Simulation summary

r2SCAN meta-GGA gives substitutional Mn on the Mo site (MnMo) in MoPO4 in Cmcm, no. 63 (1/8 substitution) (remark: not the ground state) a cell parameter a of 5.263 Å, a unit-cell parameter b of 8.044 Å, a c lattice constant of 6.649 Å, an average bond length at the dopant site (6 nearest neighbors) of 2.176 Å and a relative change in volume per atom of -0.336 %.

r2SCAN meta-GGA gives Sb substituting for W in Fr2WF6 in Fm-3m (1 in 4) a cell parameter a of 9.350 Å, an average bond length at the dopant site (6 nearest neighbors) of 2.191 Å and a relative change in volume per atom of 2.700 %.

r2SCAN meta-GGA predicts that Hf4C2AsSe in P-6m2 has a cell parameter a of 3.432 Å, a c lattice constant of 12.41 Å, a volumetric mass density of 11.70 g cm⁻³, a mean NN distance of 2.422 Å and a minimum atomic pair distance r_min of 2.305 Å.

r2SCAN+rVV10 predicts that substitutional Li on the Sn site (LiSn) in 4H-SnS2 in P63mc, no. 186 (1/8 substitution) has a cell parameter a of 3.670 Å, a c lattice constant of 11.55 Å, an average bond length at the dopant site (6 nearest neighbors) of 2.548 Å and a relative change in volume per atom of -2.853 %.